DFT results

formula, symmetry, case, functional, remark, formation energy per atom [eV per atom], expt.
PtₓPo₁₋ₓS₂ (x = 0.943), "P3̄m1, No. 164", random substitutional alloy, r²SCAN+rVV10, -, -0.40, -
Mg0.125Zn0.875SiN2, Pna21, random alloy, r2SCAN meta-GGA, -, -1.02, -
CdₓZn₁₋ₓSe (x = 0.114), "P6₃mc, No. 186", random substitutional alloy, r²SCAN+rVV10, -, -0.81, -
PaOSeCl, "R3m, No. 160", -, r²SCAN+rVV10, -, -2.57, -
TiFeAs, "P6̄2m, No. 189", -, r2SCAN meta-GGA, -, -0.68, -
Al3.733Y0.267C3, R-3m, random alloy, r2SCAN meta-GGA, "The semilocal gap was 0.06 eV narrower at other k-points than at the end members' valleys, so the gap is too wide by about that", -0.17, -
Cd₄TeSe₂S, "I4̄2m, No. 121", -, r²SCAN+rVV10, -, -0.68, -
Ge₁₋ₓSnₓ (x = 0.633), "Fd3̄m, No. 227", random substitutional alloy, r2SCAN meta-GGA, -, 0.05, -
Zr0.5La0.5Ge, Pnma, random alloy, r2SCAN meta-GGA, -, -0.79, -
SnS₁₋ₓTeₓ (x = 0.75), "Pnma, No. 62", random substitutional alloy, r²SCAN+rVV10, -, -0.31, -
Sc₃Se₄, "Cmmm, No. 65", -, r2SCAN meta-GGA, -, -1.96, -
Ag₂GaAlS₄, "I4̄, No. 82", -, r2SCAN meta-GGA, -, -0.77, -
(TiₓZr₁₋ₓ)₂Cu (x = 0.738), "I4/mmm, No. 139", random substitutional alloy, r2SCAN meta-GGA, -, -0.09, -
B0.75Ga0.25N, P63/mmc, random alloy, r²SCAN+rVV10, "The cell didn't keep the structure that is given, since its atoms moved up to 1.3 Å from their sites, so its values are those of a distorted form", -0.98, -
Ba0.9Sr0.1MoO4, I41/a, random alloy, r2SCAN meta-GGA, -, -2.76, -
Ge₂O₃(SO₄), "Pmn2₁, No. 31", -, r²SCAN+rVV10, -, -1.54, -
HgₓPd₁₋ₓSe (x = 0.733), "F4̄3m, No. 216", random substitutional alloy, r²SCAN+rVV10, "The cell didn't keep the structure that is given, since its atoms moved up to 1.4 Å from their sites and it was strained by 11%, so its values are those of a distorted form", -0.16, -
MnₓZn₁₋ₓNi (x = 0.733), "Pm3̄m, No. 221", random substitutional alloy, r2SCAN meta-GGA, -, -0.28, -
Hf2Ge0.75Ga0.25, I4/mcm, random alloy, r2SCAN meta-GGA, -, -0.66, -
Na₂SrCd₂, "I4/mmm, No. 139", -, r2SCAN meta-GGA, -, -0.14, -
La₃Cu₄P₄O₂, "I4/mmm, No. 139", -, r2SCAN meta-GGA, -, -1.57, -
Ba₃Si₆O₉N₄, "P3, No. 143", -, r2SCAN meta-GGA, -, -2.64, -
(GaₓAl₁₋ₓ)₂O₃ (x = 0.896), "R3̄c, No. 167", random substitutional alloy, r2SCAN meta-GGA, -, -2.19, -
nickel disulfide (NiS₂), "P2₁/c, No. 14", -, r²SCAN+rVV10, -, -0.35, NiS2 (Pa-3): formation enthalpy -130 kJ/mol